Simulation summary

Compound & System & Method & Remark & C$_{11}$ [GPa] & C$_{12}$ [GPa] & C$_{13}$ [GPa] & C$_{33}$ [GPa] & C$_{44}$ [GPa] \\
\hline
wurtzite AlN with 16.7% Zn and 8.33% Ta on the cation sublattice & stress-free, one quasi-random Al36Zn8Ta4N48 cell, single domain & r²SCAN & not checked against measurements & 347 & 135 & 110 & 323 & 100 \\